{"compound": "the gas-phase reaction Ir(thd)(cod) + H2 → IrH(cod) + Hthd", "system": "cod: 1,5-cyclooctadiene, thd: 2,2,6,6-tetramethyl-3,5-heptanedionato", "method": "transition-state theory on r2SCAN-D4//ωB97M-V", "remark": "not checked against measurements; the saddle lies below the separated products; oxidative addition wasn't searched", "log10 of the pseudo-first-order rate constant in s⁻¹ at 100 Pa of co-reactant and 200 °C": -9.9, "log10 of the pseudo-first-order rate constant in s⁻¹ at 100 Pa of co-reactant and 300 °C": -6.2, "log10 of the pseudo-first-order rate constant in s⁻¹ at 100 Pa of co-reactant and 400 °C": -3.7}
{"compound": "two-atom system of uncharged Be and Ba in free space", "system": "CM-frame energies, classical scattering off the repulsive wall of the lowest electronic state found", "method": "scalar-relativistic PBE0", "remark": "not checked against measurements", "diffusion cross-section Q⁽¹⁾ at E = 100 eV [Å²]": 2.88, "diffusion cross-section Q⁽¹⁾ at E = 300 eV [Å²]": 1.48, "diffusion cross-section Q⁽¹⁾ at E = 1000 eV [Å²]": 0.645, "diffusion cross-section Q⁽¹⁾ at E = 3000 eV [Å²]": 0.262}
{"compound": "a-HfO2 (6.7 OH/nm²)", "system": "reaction O-H* + HfCp(OMe)3 → O-Hf(OMe)3* + CpH (HfCp(OMe)3 = (cyclopentadienyl)trimethoxohafnium) at a full inhibitor layer of bis(dimethylamino)dimethylsilane (bound by SiMe2(NMe2)2 + H* → SiC4H12N* + C2H7N; 1.7 per nm²), supercell area of 1.19 nm²", "method": "optB88-vdW//r2SCAN+rVV10", "remark": "not checked against measurements; one patch of a glass that a learned potential made", "apparent barrier (transition state vs. separated reactants) [eV]": 0.11, "ETS − EIS, with the adsorbed state as initial state (IS) [eV]": 1.13, "inhibitor-induced shift in transition-state energy (inhibited minus uninhibited surface, each at its best site) [eV]": 1.74, "ΔE, separated reactants → adsorbed products [eV]": -1.95, "overall reaction energy, separated reactants to separated products [eV]": -1.40}
{"compound": "amorphous InGaZnO4", "system": "Zn atom (bonded to 3 O; 3.16 Å from the defect) at an O vacancy holding one H (charge -1; as H on metal; the missing O was bonded to 3 In and 1 Zn; nearest metals Zn at 1.5 Å, Zn at 1.7 Å, Zn at 1.8 Å, Zn at 2.4 Å and Zn at 3.2 Å)", "method": "LAK on r2SCAN geometries", "remark": "such values missed their lab check; a learned potential made the glass; metals trap two of the electrons, and in HSE06 such forms are almost never as stable as charge +1; includes a lasting rearrangement of the glass", "nuclear quadrupole coupling constant C_Q of ⁶⁷Zn [MHz]": 51.6}